Simulation summary

Substitutional gallium on the silicon site in low quartz (SiO2) (charge +1, spin 1, about C1 symmetry, nucleus: O with 1 Si at 1.61 Å and 1 Ga at 1.74 Å, 2.86 Å from the atom with the most spin) was studied in HSE06 (remark: HSE06, which gave the structure, may spread the hole too far), where its ¹⁷O A_iso equals -3.27 MHz, its uniaxial hyperfine constant b of the oxygen-17 nucleus (A∥ = a + 2b) equals 4.17 MHz, its electric quadrupole interaction constant eQV_zz/h of O-17 equals -5.71 MHz, its quadrupolar asymmetry parameter ηQ equals 0.42, its integrated spin magnetization in the atom's Voronoi volume equals 0.090 electrons and its l = 0 projected spin population in the atom's PAW sphere equals 0.002 electrons.

Within r2SCAN on HSE06 geometries, substitutional silicon on the hafnium site in o-HfO2 (space group Pca2_1, no. 29) (charge -1, spin 1/2, about C1 symmetry, nucleus: O with 1 Si at 1.70 Å and 2 Hf at 2.09 to 2.24 Å, 1.7 Å from the atom with the most spin) (remark: the electron may be partly the host's own; in a test radical the isotropic part was over 25% off the all-electron value) is found to have a ¹⁷O A_iso of -34.6 MHz and a uniaxial hyperfine constant b of the oxygen-17 nucleus (A∥ = a + 2b) of -6.07 MHz.

Within HSE06, Mg on Al's site next to a vacancy of Al in alpha-Al2O3 (space group R-3c) (charge -1, spin 1/2, about C1 symmetry, nucleus: O with 4 Al at 1.85 to 2.08 Å, 2.28 Å from the atom with the most spin) (remark: the ground state is unsure) is found to have a ¹⁷O A_iso of -35.9 MHz, a uniaxial hyperfine constant b of the oxygen-17 nucleus (A∥ = a + 2b) of -24.5 MHz, an electric quadrupole interaction constant eQV_zz/h of O-17 of 3.47 MHz, a quadrupolar asymmetry parameter ηQ of 0.70, an integrated spin magnetization in the atom's Voronoi volume of 0.140 electrons and a l = 0 projected spin population in the atom's PAW sphere of 0.005 electrons.

An oxygen monovacancy complexed with substitutional nitrogen on the oxygen site in argutite (GeO2) (charge +2, spin 1/2, about C2v symmetry, nucleus: O with 3 Ge at 1.88 to 1.92 Å, 2.58 Å from the atom with the most spin, mean of 4 alike) was studied in HSE06, where its ¹⁷O A_iso equals -7.27 MHz, its uniaxial hyperfine constant b of the oxygen-17 nucleus (A∥ = a + 2b) equals -4.85 MHz, its electric quadrupole interaction constant eQV_zz/h of O-17 equals 7.69 MHz, its quadrupolar asymmetry parameter ηQ equals 0.28, its integrated spin magnetization in the atom's Voronoi volume equals 0.023 electrons and its l = 0 projected spin population in the atom's PAW sphere equals 0.001 electrons.

Within PBEsol on HSE06 geometries, a zinc monovacancy in zincite (ZnO) (charge +1, spin 3/2, about C3v symmetry, nucleus: O with 4 Zn at 1.95 to 1.98 Å, 3.04 Å from the atom with the most spin, mean of 6 alike) is found to have a ¹⁷O A_iso of -0.17 MHz, a uniaxial hyperfine constant b of the oxygen-17 nucleus (A∥ = a + 2b) of -1.87 MHz, an electric quadrupole interaction constant eQV_zz/h of O-17 of -0.48 MHz and an integrated spin magnetization in the atom's Voronoi volume of 0.042 electrons.

Within HSE06, Ga on Zn's site next to a vacancy of Zn in InGaZnO4 (space group P2/m) (Ga and Zn ordered in rows, charge 0, spin 1/2, about Cs symmetry, nucleus: O with 3 In at 2.22 Å, with the most spin) (remark: this charge is never the stable one) is found to have a ¹⁷O A_iso of -48.8 MHz, a uniaxial hyperfine constant b of the oxygen-17 nucleus (A∥ = a + 2b) of -125 MHz, an electric quadrupole interaction constant eQV_zz/h of O-17 of -14.0 MHz, a quadrupolar asymmetry parameter ηQ of 0.02, an integrated spin magnetization in the atom's Voronoi volume of 0.851 electrons and a l = 0 projected spin population in the atom's PAW sphere of 0.013 electrons.